r2SCAN+rVV10 gives the reaction Zr(DME)* + 4 F* → Zr vacancy + ZrF4(DME)(g) (DME = 1,2-dimethoxyethane) at a top Zr atom (originally bonded to 6 F; already out on the surface, 6.4 Å from its lattice site) on fluorine-terminated m-ZrO2(-111) with a F surface density of 18.0 nm⁻² (1.33 nm² supercell with the surface rebuilt) (remark: not checked against measurements; includes a rearrangement of the surface; the surface has many rebuilt forms, and lower ones may exist; the surface is metastable, as it has a lower form) a desorption energy of the volatile etch product of 3.52 eV.